formula & symmetry & system & functional & result \\
\hline
Rh$_{3}$ScSi$_{7}$ & R$\bar{3}$c & (11$\bar{2}$3) slab, terminated by Sc over Si and, on the other side, terminated by Si over Si and 2 Si & DFT-r2SCAN & mean specific surface energy 1.44 J m-2; mean tensile surface stress averaged over in-plane directions 1.8 N/m \\
CdZn4Se4S & Imm2 & (010) surface, ending in Se over Zn and Zn and, on the other side, ending in Se over Zn and CdS & DFT-r2SCAN & mean specific surface energy 0.40 J m-2; mean tensile surface stress averaged over in-plane directions 0.5 N/m \\
YB$_{4}$ (yttrium tetraboride) & P4/mbm & (110) slab, terminated by Y$_{2}$B$_{2}$ over B and, on the other side, terminated by B over 2 B & DFT-r2SCAN & mean specific surface energy 2.62 J m-2; mean tensile surface stress averaged over in-plane directions 0.1 N/m \\
Ni2ZrSn & Fm-3m & (111) surface, ending in Zr over Ni and, on the other side, ending in Ni over Sn & DFT-r2SCAN & mean specific surface energy 1.80 J m-2; mean tensile surface stress averaged over in-plane directions 2.5 N/m \\
In$_{3}$Zr & I4/mmm & (101) slab, terminated by In over In, In and Zr and, on the other side, terminated by In over In and Zr & DFT-r2SCAN & mean specific surface energy 1.08 J m-2; mean tensile surface stress averaged over in-plane directions 2.2 N/m \\
ordered Ba$_{0.25}$Sr$_{0.75}$O & Pm$\bar{3}$m & (210) slab, terminated by BaO (out of BaSrO$_{2}$) over Sr$_{2}$O$_{2}$ and, on the other side, terminated by SrO (out of BaSrO$_{2}$) over Sr$_{2}$O$_{2}$ & DFT-r2SCAN & mean specific surface energy 0.83 J m-2; height of occupied surface states above the valence-band maximum (VBM) 0.13 eV; offset of the empty surface band minimum below the bulk CBM 0.82 eV; mean tensile surface stress averaged over in-plane directions 0.9 N/m \\
Ca3Ga2Si3O12 & Ia-3d & (100) surface, ending in half a plane of CaSi over 2 O & DFT-r2SCAN & mean specific surface energy 1.69 J m-2; mean tensile surface stress averaged over in-plane directions 0.2 N/m \\
InMgDy & P$\bar{6}$2m & (10$\bar{1}$0) slab, terminated by In over Dy and, on the other side, terminated by Mg over InMgDy & DFT-r2SCAN & mean specific surface energy 1.21 J m-2; mean tensile surface stress averaged over in-plane directions 0.7 N/m \\
Sn$_{7}$Co$_{2}$La$_{3}$ & Cmmm & (010) slab, terminated by 2 Sn over Co and, on the other side, terminated by LaSn over 2 Sn & DFT-r2SCAN & mean specific surface energy 0.91 J m-2; mean tensile surface stress averaged over in-plane directions 0.2 N/m \\
Ge-fresnoite (barium titanium germanate) & P4bm & (110) slab, terminated by Ba over 2 O and, on the other side, terminated by GeO over 2 O & DFT-r2SCAN & mean specific surface energy 0.93 J m-2; height of occupied surface states above the valence-band maximum (VBM) 0.28 eV; offset of the empty surface band minimum below the bulk CBM 0.97 eV; mean tensile surface stress averaged over in-plane directions 0.3 N/m \\
Ho3Al2 & P42/mnm & (100) surface, ending in 2 Al over Ho and, on the other side, ending in 2 Ho over 2 Al & DFT-r2SCAN & mean specific surface energy 1.23 J m-2; mean tensile surface stress averaged over in-plane directions 0.7 N/m \\
Ti$_{2}$CuS$_{4}$ & R$\bar{3}$m & (0001) slab, terminated by Ti over Cu and 4 S and, on the other side, terminated by Cu over 4 S & DFT-r2SCAN & mean specific surface energy 0.90 J m-2; mean tensile surface stress averaged over in-plane directions -1.1 N/m \\
Zn$_{3}$Ag$_{2}$Y & P6/mmm & (0001) slab, terminated by YAg$_{2}$ over 3 Zn and, on the other side, terminated by 3 Zn over YAg$_{2}$ & DFT-r2SCAN & mean specific surface energy 1.27 J m-2; mean tensile surface stress averaged over in-plane directions 1.2 N/m \\
Bi8Te9 & R-3m & (0001) surface, ending in Te over Bi, Te, Bi, Te, Te, Bi, Te, Bi, Te and Bi and, on the other side, ending in Te over Bi, Te, Bi, Te and Bi & r2SCAN+rVV10 & mean specific surface energy 0.16 J m-2; cleavage energy per unit area 19.5 meV/Å^2; mean tensile surface stress averaged over in-plane directions 0.2 N/m \\
W$_{3}$Se$_{2}$S$_{4}$ & P3m1 & (0001) slab, terminated by S over W, S, S, W, S and Se and, on the other side, terminated by Se over W, Se and S & r2SCAN+rVV10 & mean specific surface energy 0.13 J m-2; cleavage energy per unit area 16.5 meV/Å^2; mean tensile surface stress averaged over in-plane directions 0.0 N/m \\
Fe$_{5}$NiO$_{8}$ & R$\bar{3}$m & (0001) slab, terminated by Ni over Fe and, on the other side, terminated by Fe over 4 O & DFT-r2SCAN & mean specific surface energy 1.57 J m-2; mean tensile surface stress averaged over in-plane directions -1.9 N/m \\
InAgTeSe & Cc & (11$\bar{1}$) slab, terminated by Se over In and, on the other side, terminated by Ag over Se and Ag & r2SCAN+rVV10 & mean specific surface energy 0.43 J m-2; mean tensile surface stress averaged over in-plane directions 0.0 N/m \\
BiAuZr$_{6}$ & Pm$\bar{3}$ & (110) slab, terminated by AuBi over 2 Zr and, on the other side, terminated by 2 Zr over 2 Zr and 2 Zr & DFT-r2SCAN & mean specific surface energy 1.69 J m-2; mean tensile surface stress averaged over in-plane directions 1.5 N/m \\
CsCl-type AlSc & - & (111) slab, terminated by Al over Sc and, on the other side, terminated by Sc over Al & DFT-r2SCAN & mean specific surface energy 1.67 J m-2; mean tensile surface stress averaged over in-plane directions 0.8 N/m \\
V$_{2}$AlO$_{4}$ & I4$_{1}$/amd & (101) slab, terminated by V over Al and, on the other side, terminated by Al over 4 O & DFT-r2SCAN & mean specific surface energy 2.25 J m-2; mean tensile surface stress averaged over in-plane directions 0.1 N/m \\
Ca8Al3 & P-1 & (1-10) surface, ending in Ca over Ca and Ca and, on the other side, ending in Ca over Ca2Al2 & DFT-r2SCAN & mean specific surface energy 0.68 J m-2; mean tensile surface stress averaged over in-plane directions 0.5 N/m \\
pilsenite (Bi4Te3) & R-3m & (0001) surface, ending in Te over Bi and, on the other side, ending in Bi over Bi & r2SCAN+rVV10 & mean specific surface energy 0.21 J m-2; mean tensile surface stress averaged over in-plane directions 0.7 N/m \\
RuTiGe & Ima2 & (110) slab, terminated by Ru over Ti and, on the other side, terminated by Ti over RuGe & DFT-r2SCAN & mean specific surface energy 2.08 J m-2; mean tensile surface stress averaged over in-plane directions -0.9 N/m \\
ordered Sr$_{0.5}$Ca$_{0.5}$F$_{2}$ & R$\bar{3}$m & (01$\bar{1}$5) slab, terminated by F over Ca and, on the other side, terminated by F over Sr & DFT-r2SCAN & mean specific surface energy 0.59 J m-2; height of occupied surface states above the valence-band maximum (VBM) 0.29 eV; mean tensile surface stress averaged over in-plane directions 0.8 N/m \\